Calculated properties

1. AlRuTiV (No. 216): r2SCAN average Bader volume of Ti 10.0 Å3, average Bader volume of V 12.9 Å3, average Bader volume of Ru 25.6 Å3, average Bader volume of Al 9.4 Å3
2. BaIn2Se4 (No. 66): r2SCAN+rVV10 mean atomic volume 31.2 Å³/atom
3. NRuZr3 (No. 63): r2SCAN magnitude of the N quadrupole coupling constant 0.266 MHz, highest pure quadrupole resonance frequency of nitrogen 0.250 MHz
4. Cr4NiO8Zn (No. 8): HSE06 computed Eg 3.87 eV
5. KPRh2Sb (No. 107): r2SCAN computed fundamental gap including spin–orbit effects 0.00 eV
6. Rb2LaYSe4 (P2/m): HSE06 computed minimum direct band gap 2.85 eV, computed fundamental gap including spin–orbit effects 2.69 eV, computed smallest direct gap including spin–orbit coupling (SOC) 2.71 eV
7. CCr2Ge2Zr2 (No. 12): r2SCAN magnitude of the Cr quadrupole coupling constant 15.7 MHz, highest pure quadrupole resonance frequency of chromium 8.75 MHz, main component Vzz of the EFG tensor at Ge 9.23 ×10²¹ V/m², asymmetry parameter η of the Ge EFG tensor 0.36, magnitude of the Ge quadrupole coupling constant 43.7 MHz, highest pure quadrupole resonance frequency of germanium 7.21 MHz
8. Ge3La2PdPt4 (No. 115): r2SCAN ⟨q_Bader⟩(La) 1.70 e, ⟨q_Bader⟩(Pd) -0.31 e, ⟨q_Bader⟩(Pt) -0.99 e, ⟨q_Bader⟩(Ge) 0.29 e
9. Zr3Pd2Zn (P4/mmm): r2SCAN absorption cross section per unit volume of a small sphere in water from 400 to 700 nm 24 μm²/μm³, absorption cross section per unit volume of a small sphere in water from 700 to 1350 nm 4.9 μm²/μm³
10. As2BaO8Pt (No. 147): r2SCAN ⟨q_Bader⟩(Ba) 1.70 e, ⟨q_Bader⟩(Pt) 1.77 e, ⟨q_Bader⟩(As) 2.78 e, ⟨q_Bader⟩(O) -1.13 e
11. AsPRu (No. 10): r2SCAN shifted to the HSE06 gap refractive index nb at 589 nm 4.60, refractive index n at 20° from [100] (λ = 589 nm) 5.10, refractive index n for 589 nm light polarised at 18° to the c axis 5.44
12. KMnNaO2 (No. 66): r2SCAN+U formation energy -1.68 eV per atom
13. CuGa3Y3 (No. 12): r2SCAN reflectivity at 450 nm 39 %, reflectivity at 550 nm 46 %, reflectivity at 633 nm 52 %, reflectivity at 650 nm 52 %
14. Cl6Li2W (No. 148): r2SCAN+U+rVV10 magnetic moment per atom 0.00 Bohr magnetons per atom
15. Sc2MgC (P63/mmc): r2SCAN dNN(Sc–C) 2.27 Å, distance between nearest magnesium atoms 3.32 Å
16. Ni2O6TeTl2 (No. 12): HSE06 computed Eg 1.89 eV
17. Cl6NbO4Pr3 (No. 176): r2SCAN D_calc 4.64 g/cm^3
18. C4H9ClO2S (No. 14): r2SCAN+rVV10 per-atom electron population of the occupied C(2p) states 2.9, occupied C 2p band center relative to the valence band maximum -5.13 eV, per-atom electron population of the occupied H(1s) states 0.6, occupied H 1s band center relative to the valence band maximum -5.27 eV, per-atom electron population of the occupied O(2p) states 4.6, occupied O 2p band center relative to the valence band maximum -3.79 eV
19. CaLaPd2In4 (Amm2): r2SCAN average Bader volume of Ca 14.7 Å3, average Bader volume of La 23.5 Å3, average Bader volume of Pd 24.0 Å3, average Bader volume of In 25.1 Å3
20. F6Li2Zr (No. 14): r2SCAN formation energy -3.69 eV per atom
21. Ni2AuAl (P4/mmm): r2SCAN per-atom electron population of the occupied Ni(3d) states 8.9, band center ε_3d − EF of occupied Ni states -1.52 eV, per-atom electron population of the occupied Au(5d) states 9.6, band center ε_5d − EF of occupied Au states -5.65 eV, per-atom electron population of the occupied Al(3p) states 2.4, band center ε_3p − EF of occupied Al states -4.51 eV
22. F8H2NaPd (No. 2): r2SCAN+rVV10 300 K effective density of valence-band states NV 7.2e+20 cm^-3, ΔE to next VB (same spin) 0.12 eV, separation of the valence-band edges of the two spin channels 0.15 eV
23. FeIrSe4 (P21/c): r2SCAN formation energy -0.31 eV per atom
24. Cu11Ga (No. 65): r2SCAN (remark: metallic, and in good metals electrons carry most of the heat) K/μ 2.99, vl 5.01 km s⁻¹, shear sound velocity 2.41 km s⁻¹, mean sound velocity vm 2.71 km s⁻¹, Debye temperature (ΘD) 355 K, κL,min 1.1 W m⁻¹ K⁻¹